Simulation summary

We ran MACE-MPA-0+D3(BJ) (machine-learned potential) on CdIn2GeN4 in I-42m and found that its atomic volume is 14.4 Å³ per atom.
When ZrOsFeSn in P-43m is calculated with HISS, the atomic volume is 15.7 Å³ per atom.
When Ni2CuAl5 in P2 is calculated with PET-OMat-S (machine-learned potential), the atomic volume is 13.5 Å³ per atom.
We ran Stillinger-Weber (force field) on ordered CdTe0.5Se0.5 in Pmc2_1 and found that its atomic volume is 30.7 Å³ per atom.
We ran DFT-PBEsol on In3GaAs2Sb2 in C2/m and found that its atomic volume is 23.9 Å³ per atom.
We ran DFT (r2SCAN) on Sr2Au2Sb in P4/mbm and found that its atomic volume is 27.7 Å³ per atom.
We ran DFT-PBEsol on HfTiN in P3m1 and found that its atomic volume is 13.7 Å³ per atom.
When WMo2Ga in P42/mmc is calculated with DFT-PBEsol, the atomic volume is 14.9 Å³ per atom.
When YPdGe2 in P21/m is calculated with MACE-MPA-0 (machine-learned potential), the atomic volume is 19.9 Å³ per atom.
We ran DFT-PBEsol on CsBr3 in R-3m and found that its atomic volume is 36.2 Å³ per atom.
We ran r²SCAN+rVV10 on Y4PtCu3 in Pmm2 and found that its atomic volume is 21.5 Å³ per atom.
We ran DFT-PBEsol on Hf2Fe2IrRhIn2 in P-4m2 and found that its atomic volume is 15.6 Å³ per atom.
We ran SevenNet-0 (machine-learned potential) on Fe2CuAl3 in P4/mmm and found that its atomic volume is 12.1 Å³ per atom.
When CsKCa2Bi2 in P4mm is calculated with DFT (r2SCAN), the atomic volume is 43.5 Å³ per atom.
When Sc3Al5Ir4Co2Ni2 in Pm is calculated with SevenNet-0 (machine-learned potential), the atomic volume is 14.1 Å³ per atom.
We ran DFT-PBEsol on NiPtSi4 in P4/mmm and found that its atomic volume is 14.5 Å³ per atom.